First-principles data

With r2SCAN, we obtain for a single F-for-O substitution in amorphous-phase Ga2O3 (3-fold O site, pre-defect bonds to Ga of 1.84/1.84/1.91 Å) (remark: a learned potential made the glass; not checked against measurements; one site in one model; one of its charges may have a lower form; may include the glass's own relaxation; the ion has left its site, so it's more like an interstitial near a neutral vacancy; includes a lasting rearrangement of the glass) a transition level (+/−) below E_c of -0.28 eV.

With HISS, we obtain for N on O's site in amorphous Ga-Zn oxide (Ga:Zn = 1:1) (at an O site originally bonded to Ga at 1.86 Å, Ga at 1.87 Å, Zn at 1.93 Å) (remark: a learned potential made the glass; not checked against measurements, and a related check on crystals missed; one site in one model) a transition level (+/−) below E_c of 2.10 eV and a transition level (+/−) above E_v of 1.97 eV.

Calculations on molecular O2 at an interstitial site in a-Ga-Zn-O (Ga:Zn atomic ratio 1:2) (mean over near-void sites) with HSE06 (remark: a learned potential made the glass; not checked against measurements, and a related check on crystals missed) yield a transition level (0/2−) below E_c of 0.70 eV, an acceptor level (0/−) below E_c of 0.74 eV and a double acceptor level (−/2−) below E_c of 0.67 eV.

With HSE06, we obtain for C replacing Mo (CMo) in molybdenite (MoS2) in P63/mmc, #194 an acceptor level (0/−) below E_c of 0.89 eV.

With DD-RSH-CAM, we obtain for Ag on Ge's site in GeSi3 in P-4m2 (an ordered alloy) (remark: less sure for a partly filled d or f shell; this method missed its lab check) an acceptor level (0/−) below E_c of 0.29 eV.

Calculations on H_i in a-Ga-Sn-O (Ga:Sn = 1:1) (average over sites) with HISS (remark: a learned potential made the glass; not checked against measurements; some of its traps are shallow in r2SCAN, and may ionise in a larger cell) yield a transition level (+/−) below E_c of -0.17 eV and a +1/-1 defect level depth below the conduction band edge (positive = below E_C), after any hop to a lower-energy site in each charge state of -0.15 eV.

With HSE06, we obtain for an O vacancy in amorphous InGaZnO4 of low density (5.24 g/cm³) (168-atom sample no. 6) (remark: a learned potential made the glass; not checked against measurements; the RPA puts such levels lower in energy) a trap depth below E_C of the (+2/0) level, with the energetically preferred site taken for each charge of 0.10 eV.

With DD-PBE0, we obtain for N-doped amorphous In-Zn-O (one N_O, In:Zn = 1:2) (where the removed O had bonds to Zn (1.94 and 2.32 Å) and In (2.17 and 2.17 Å)) (remark: a learned potential made the glass; not checked against measurements, and a related check on crystals missed; one site in one model; includes a lasting rearrangement of the glass) a transition level (+/−) below E_c of 0.97 eV and a transition level (+/−) above E_v of 1.81 eV.

Calculations on Ta in an interstitial position (Ta_i) in monoclinic ScAl7N8 in Cm, #8 (chemically ordered alloy) with DD-RSH-CAM (remark: a lower state may be missing; spin-orbit coupling matters here, and is left out; less sure for a partly filled d or f shell; this method missed its lab check) yield a double donor level (2+/+) below E_c of 2.17 eV.

With HSE06, we obtain for an intact O2 molecule in the interstitial space of amorphous In–Ga–Zn oxide (In/Ga/Zn = 5/1/3) (at a site beside a void where it rests at charge 0 as a triplet O2 molecule, with O bonded to Zn at 2.18 Å, Zn at 2.28 Å, and O bonded to In at 2.60 Å) (remark: a learned potential made the glass; not checked against measurements, and a related check on crystals missed; one site in one model) a double acceptor level (−/2−) below E_c of 0.20 eV.

Calculations on interstitial H in amorphous In-Hf oxide (In:Hf = 5:1) (155-atom sample no. 6) with DD-PBE0 (remark: a learned potential made the glass; not checked against measurements) yield an E_c − E(+1/-1) between the ground-state sites of the two charge states (q = -1: hydride only) of -0.84 eV and a trap depth below E_C of the (+1/-1) level, with the energetically preferred site taken for each charge of -0.48 eV.

With r2SCAN, we obtain for O_i in a-In-Zn-O (In:Zn = 5:1) (at a site where it rests at charge 0 as a peroxide ion, with O bonded to Zn at 1.98 Å, Zn at 2.05 Å, In at 2.22 Å, and O bonded to Zn at 2.01 Å, In at 2.42 Å, In at 2.44 Å) (remark: a learned potential made the glass; not checked against measurements, and a related check on crystals missed; a single hole may be bound too weakly; one site in one model; includes a lasting rearrangement of the glass; a lower form of another sort isn't counted; the holes would rather be in the valence band) a double acceptor level (−/2−) below E_c of 0.92 eV and a double acceptor level (−/2−) above E_v of -0.05 eV.

With HISS, we obtain for H_i in a-In-Si-O (In:Si = 14:1) (sample #1, 152 atoms) (remark: a learned potential made the glass; not checked against measurements) an E_c − E(+1/-1) between the ground-state sites of the two charge states (q = -1: hydride only) of -0.79 eV and a trap depth below E_C of the (+1/-1) level, with the energetically preferred site taken for each charge of -0.79 eV.

Calculations on oxygen vacancy (V_O) in amorphous indium gallium zinc oxide with In:Ga:Zn = 1:3:6 (average over sites) with HSE06 (relaxed in HSE06) (remark: a learned potential made the glass; not checked against measurements; the RPA puts such levels lower in energy; some of its traps are shallow in r2SCAN, and may ionise in a larger cell) yield a transition level (2+/0) below E_c of 0.09 eV and a +2/0 defect level depth below the conduction band edge (positive = below E_C), after any hop to a lower-energy site in each charge state of 0.03 eV.

With r2SCAN, we obtain for molecular O2 at an interstitial site in a-In-Ga-O (In:Ga atomic ratio 3:1) (mean over near-void sites) (remark: a learned potential made the glass; not checked against measurements, and a related check on crystals missed) a transition level (0/2−) below E_c of 0.21 eV, an acceptor level (0/−) below E_c of 0.34 eV and a double acceptor level (−/2−) below E_c of 0.08 eV.

Calculations on O interstitial in amorphous In-Ga-Zn-O (In:Ga:Zn = 10:1:1) (where at net charge 0 the defect is a peroxide dumbbell, its two O ends bound to In at 2.17/2.21 Å and 2.16/2.24 Å respectively) with DD-PBE0 (remark: a learned potential made the glass; not checked against measurements, and a related check on crystals missed; a single hole may be bound too weakly; one site in one model) yield a double acceptor level (−/2−) below E_c of 1.12 eV and a double acceptor level (−/2−) above E_v of 1.60 eV.

With r²SCAN+rVV10 with spin–orbit coupling, we obtain for P on N's site beside a vacancy of N in free-standing monolayer h-BN (remark: the conduction band edge is a weakly bound state; such values missed their lab check) a donor level (+/0) below E_c of 4.04 eV and an acceptor level (0/−) below E_c of 1.72 eV.

Calculations on an O vacancy in amorphous In-Sn oxide (In:Sn = 5:1) (mean over 4 sites with 3 In + 1 Sn around the O site) with HSE06 (remark: a learned potential made the glass; not checked against measurements; the RPA puts such levels lower in energy; some of its traps are shallow in r2SCAN, and may ionise in a larger cell; leaves out sites that trap nothing; at some sites another trap is over 1 eV lower) yield a depth of the +2/0 charge-transition level below the conduction-band minimum, same site for both charge states of -1.08 eV.

Calculations on H interstitial in amorphous In-Hf-Zn-O (In:Hf:Zn = 3:1:2) (average over sites) with HSE06 (remark: a learned potential made the glass; not checked against measurements; the RPA puts such levels lower in energy) yield a (+1/-1) transition level below the conduction band minimum (only hydride configurations counted for charge -1) of -0.60 eV.

Calculations on V_O defect in amorphous In-La oxide, In/La = 5/1 (average over sites) with HSE06 (relaxed in HSE06) (remark: a learned potential made the glass; not checked against measurements; the RPA puts such levels lower in energy; some of its traps are shallow in r2SCAN, and may ionise in a larger cell; at some sites another trap is over 1 eV lower) yield a +2/0 defect level depth below the conduction band edge (positive = below E_C), after any hop to a lower-energy site in each charge state of -0.46 eV and a depth of the +2/0 charge-transition level below the conduction-band minimum, same site for both charge states of -0.25 eV.

Calculations on O interstitial in amorphous In-Ga-Zn-O (In:Ga:Zn = 2:1:3) (at a site where it rests at charge 0 as a peroxide ion, with O bonded to Zn at 2.01 Å, Ga at 2.13 Å, Zn at 2.39 Å, and O bonded to Zn at 1.98 Å, Zn at 2.09 Å, In at 2.50 Å) with HISS (remark: a learned potential made the glass; not checked against measurements, and a related check on crystals missed; one site in one model; includes a lasting rearrangement of the glass) yield a transition level (0/2−) below E_c of 0.81 eV and a transition level (0/2−) above E_v of 2.19 eV.

Calculations on interstitial O in amorphous In-Ga-Zn oxide (In:Ga:Zn = 5:1:6) (at a site where it rests at charge 0 as a peroxide ion, with O bonded to Zn at 1.97 Å, Zn at 1.99 Å, and O bonded to In at 2.15 Å, In at 2.24 Å) with HSE06 (remark: a learned potential made the glass; not checked against measurements, and a related check on crystals missed; a single hole may be bound too weakly; one site in one model; a lower form of another sort isn't counted) yield an acceptor level (0/−) below E_c of -0.11 eV.

Calculations on an H-occupied O vacancy in amorphous In-Si oxide with In:Si = 5:1 (average over sites) with HSE06 (remark: a learned potential made the glass; not checked against measurements; the RPA puts such levels lower in energy; some of its traps are shallow in r2SCAN, and may ionise in a larger cell; leaves out sites that trap nothing; at some sites another trap is over 1 eV lower) yield a transition level (+/−) below E_c of -0.97 eV and a +1/-1 defect level depth below the conduction band edge (positive = below E_C), after any hop to a lower-energy site in each charge state of -1.15 eV.

Calculations on O interstitial in amorphous In-Ga-Zn-O (In:Ga:Zn = 3:1:1) (site whose q = 0 relaxed structure is a peroxide, cation distances 2.23 Å (In) and 2.26 Å (In) for one O, 2.08 Å (In) and 2.14 Å (Ga) for the other) with HSE06 (relaxed in HSE06) (remark: a learned potential made the glass; not checked against measurements, and a related check on crystals missed; one site in one model; includes a lasting rearrangement of the glass) yield an acceptor level (0/−) below E_c of -0.07 eV, a double acceptor level (−/2−) below E_c of 1.07 eV, a transition level (0/2−) above E_v of 1.98 eV and a double acceptor level (−/2−) above E_v of 1.42 eV.

Calculations on O interstitial in amorphous In-Ga-Zn-O (In:Ga:Zn = 3:1:2) (site whose q = 0 relaxed structure is a peroxide, cation distances 1.93 Å (Zn) and 2.44 Å (In) for one O, 2.27, 2.31 and 2.32 Å (all In) for the other) with HISS (remark: a learned potential made the glass; not checked against measurements, and a related check on crystals missed; a single hole may be bound too weakly; one site in one model; includes a lasting rearrangement of the glass; a lower form of another sort isn't counted) yield an acceptor level (0/−) below E_c of 1.09 eV, a double acceptor level (−/2−) below E_c of 1.90 eV, an acceptor level (0/−) above E_v of 2.09 eV and a double acceptor level (−/2−) above E_v of 1.29 eV.